- indium gallium zinc oxide InGaZnO4 in P2/m, F-F pair (F(i)–F(i)), with its cations ordered, net spin 0 μB at charge 0 and 1 μB at charge -1, in a metastable form at charge 0: r2SCAN (remark: it has rearranged away from the named sites; one charge is never the lowest (negative U); this method missed its lab check) trap level E_t − E_v (−1/0) 0.21 eV, trap depth E_c − E_t (−1/0) 1.58 eV
- monoclinic HfO2 in P21/c, H-O pair (H(i)–O(i)), net spin 1 μB at charge -2 and 0 μB at charge -3, in a metastable form at charge -3: DD-r2SCAN (remark: one charge is never the lowest (negative U); the pair isn't bound at some charges) trap level E_t − E_v (−3/−2) 4.04 eV, trap depth E_c − E_t (−3/−2) 2.54 eV
- β-Ga2O3, Ga-site Na (NaGa), on the Ga site with 6 O neighbours at a mean 2.00 Å, net spin 1 μB at charge +1 and 0 μB at charge 0: r2SCAN (remark: the spin is unsure; this method missed its lab check) trap level E_t − E_v (0/+1) 0.18 eV, trap depth E_c − E_t (0/+1) 2.84 eV
- ordered Mg0.5Zn0.5Se in P-4m2, Mg-site Zr (ZrMg), an ordered alloy: DD-RSH-CAM (remark: less sure for a partly filled d or f shell) trap level E_t − E_v (+1/+2) 1.88 eV, trap depth E_c − E_t (+1/+2) 1.87 eV, trap level E_t − E_v (0/+1) 3.03 eV, trap depth E_c − E_t (0/+1) 0.72 eV